DFT results

Within r2SCAN on HSE06 geometries, the lithium interstitial adjacent to manganese replacing gallium ($\mathrm{Li_{i}}$–$\mathrm{Mn_{Ga}}$) in wurtzite GaN (P6$_3$mc) (charge +1, spin 2, about C1 symmetry, nucleus: Mn with 4 N at 1.91 to 2.13 Å and 1 Li at 2.35 Å, part of the defect and with the most spin) (remark: not checked against measurements) is found to have an e²Qq/h (⁵⁵Mn) of -48.9 MHz.